Simulation summary

* orthorhombic Cs₂GeTe₄ (space group #62), (110)-oriented surface: r2SCAN+rVV10 surface energy per unit area 0.3 J m-2
* cubic MnCo₇ (space group #225): r2SCAN largest atom-resolved magnetic moment 3.31 μ_B, J_s 2.07 T, magnitude of the spin polarisation P at the Fermi energy 56 %, energy by which FM order is favored over the best competing order 125 meV per magnetic atom
* orthorhombic TaRhTe₄ (space group #31): r2SCAN+rVV10 shear elastic modulus 19 GPa, E-modulus 48 GPa
* orthorhombic Ge₂Te₂Se (space group #43): r2SCAN+rVV10 volume 33 A^3/atom
* diamond (carbon), point defect Al_C: the study of a defect (r2SCAN, against HSE06's band edges) defect formation enthalpy at mid-gap E_F under the growth conditions most favourable to the defect 6.79 eV
* tetragonal LaZr₄N₅ (space group #87): r2SCAN volume 13 A^3/atom
* cubic Ga₄SbAs₃ (space group #215), point defect Asᵢ: the study of a defect (r2SCAN+rVV10, against HSE06's band edges, with one trapped carrier's self-interaction removed) defect formation enthalpy at mid-gap E_F under the growth conditions most favourable to the defect 3.39 eV, ΔE_f of the interstitial (E_F at mid-gap, μ of the pure element) 2.92 eV
* monoclinic CaLaCoNbO₆ (space group #7), (113̄)-oriented surface: r2SCAN surface energy per unit area 1.2 J m-2
* LiAg7Cr8Zr8S32 (space group Fmm2): r2SCAN enthalpy of formation -1.2 eV atom⁻¹
* monoclinic ditungsten trinitride (space group #8), (021)-oriented surface: r2SCAN surface energy per unit area 2.5 J m-2
* CuZr2S4 (space group Fd-3m), (100) surface: the study of adsorption in HSE06+D4 (starting from r2SCAN's structures) (remark: on one of two sides that nearly tie) energy of adsorption of hydrogen from D4-corrected HSE06 0.39 eV
* rhombohedral calcium nitride fluoride (space group #166), (0001)-oriented surface: r2SCAN surface energy per unit area 0.7 J m-2